Simulation summary

Y6As2P3Bi (space group No. 5) by vdW-DF3-opt2 (remark: doubtful: it includes the strain energy of another functional's geometry) → enthalpy of mixing ΔH_mix from the C2/m end members Y6As5Bi and Y6P5Bi 4.940 meV atom⁻¹